DFT results

PBE+D3(BJ) run on LaYO2I2 (Imma) finished: average distance from Y to its 4 nearest neighbors = 2.242 angstrom